a-HfO$_{2}$ slab with 6.7 surface OH per nm², reaction [C5H9O2]* + Hf(NMe2)4 → NMe2* + [C5H9O2]Hf(NMe2)3* (Hf(NMe2)4 = tetrakis(dimethylamido)hafnium) at a full inhibitor layer of pivalic acid (bound by tBuCOOH + OH* → C5H9O2* + H2O; 3.3 per nm²), 1.19 nm² surface unit cell, gas-phase pressure of 10 Pa by transition-state theory on optB88-vdW//r2SCAN+rVV10 (remark: not checked against measurements; a chelated product may be lower; a higher saddle may lie on the way; a product has no bond to the surface, and might desorb; an unconfirmed saddle; one patch of a glass that a learned potential made; the product can fall back, so it assumes a further step that takes 1 s; with estimated vibrations) → log10 of the net rate per site in s⁻¹ at 150 °C, ignoring competing reactions -23.6, log10 of the net rate per site in s⁻¹ at 250 °C, ignoring competing reactions -23.0, log10 of the net rate per site in s⁻¹ at 350 °C, ignoring competing reactions -22.6